{"compound": "W₀.₅Mo₀.₅B", "space_group": "I4₁/amd", "system": "substitutionally disordered alloy", "method": "r2SCAN meta-GGA", "cell volume per atom [A^3/atom]": 10.3}
{"compound": "MnAl₀.₅Ga₀.₅", "space_group": "P4/mmm", "system": "substitutionally disordered alloy", "method": "r2SCAN meta-GGA", "cell volume per atom [A^3/atom]": 14.0}
{"compound": "CuB₀.₅Fe₀.₅S₂", "space_group": "I4̄2d", "system": "substitutionally disordered alloy", "method": "r2SCAN meta-GGA", "cell volume per atom [A^3/atom]": 16.0}
{"compound": "Cd₀.₂₅Mg₀.₇₅SiAs₂", "space_group": "I4̄2d", "system": "substitutionally disordered alloy", "method": "r2SCAN meta-GGA", "cell volume per atom [A^3/atom]": 23.5}
{"compound": "Cu2SiTe3", "space_group": "Imm2", "method": "r²SCAN+rVV10", "cell volume per atom [A^3/atom]": 25.6}
{"compound": "Ag₀.₁Cu₀.₉AlO₂", "space_group": "R3̄m", "system": "substitutionally disordered alloy", "method": "r2SCAN meta-GGA", "cell volume per atom [A^3/atom]": 10.0}
{"compound": "In₃Te₃Se", "space_group": "R3̄m", "system": "substitutionally disordered alloy", "method": "r²SCAN+rVV10", "cell volume per atom [A^3/atom]": 29.7}
{"compound": "Ba0.25Ca0.75WO4", "space_group": "I41/a", "system": "random alloy", "method": "r2SCAN meta-GGA", "cell volume per atom [A^3/atom]": 13.9}